Calculations on WGe [P213] ([111] axis strained uniaxially by -1.5%) with MS-B86bl yield a DOS near E_F (about ±0.2 eV) of 0.598 states/eV per atom.
Calculations on RuPt3 [Pm-3m] with PBEsol+SOC yield a DOS near E_F (about ±0.2 eV) of 1.521 states/eV per atom and a mean Fermi velocity ⟨v_F⟩ of 2.977 10⁵ m/s.
Calculations on PdNiGe [P4/nmm] (+1% uniaxial strain along [110]) with LDA (VWN) yield a DOS near E_F (about ±0.2 eV) of 0.172 states/eV per atom.
Calculations on VS2 [R3m] with rVV10 yield a DOS near E_F (about ±0.2 eV) of 0.496 states/eV per atom, a mean Fermi velocity ⟨v_F⟩ of 1.576 10⁵ m/s, a spin polarization near E_F of -62.76 % and a highest spin moment of any atom of 0.775 Bohr magnetons.
Calculations on NbW2MoC4 [Cmm2] with r2SCAN+SOC yield a DOS near E_F (about ±0.2 eV) of 0.356 states/eV per atom.
With PBEsol, we obtain for MnFe3 [P63/mmc] (remark: doubtful) a DOS near E_F (about ±0.2 eV) of 0.941 states/eV per atom, a spin polarization near E_F of -19.67 % and a highest spin moment of any atom of 1.084 Bohr magnetons.
Calculations on HfAg2 [P6/mmm] with HSE06 yield a DOS near E_F (about ±0.2 eV) of 0.501 states/eV per atom and a mean Fermi velocity ⟨v_F⟩ of 6.161 10⁵ m/s.
With HISS, we obtain for HfGe2 [Cmcm] a DOS near E_F (about ±0.2 eV) of 0.246 states/eV per atom.
With HSE06, we obtain for L12 Pt3Pb [Pm-3m] a DOS near E_F (about ±0.2 eV) of 0.214 states/eV per atom and a mean Fermi velocity ⟨v_F⟩ of 3.679 10⁵ m/s.
With MS-PBEl, we obtain for La2InCuSi2 [P-6m2] a DOS near E_F (about ±0.2 eV) of 0.613 states/eV per atom.
Calculations on HfWSi2C4 [P3m1] with AM05 yield a DOS near E_F (about ±0.2 eV) of 0.321 states/eV per atom.
Calculations on V2Nb5 [R-3m] with BEEF-vdW yield a DOS near E_F (about ±0.2 eV) of 1.567 states/eV per atom.